Simulation summary

crystal	system	method	theoretical largest eigenvalue gap in the neighborhood of the Fermi level [eV]	theoretical occupied-unoccupied gap [eV]	experiment
Rh2O3(II)-type aluminum oxide	point defect P_O (site 1 of 2), 1 in 24	DFT-r2SCAN	2.572	0.996	undoped Al2O3 (α (sapphire), R-3c): band gap 8.8 eV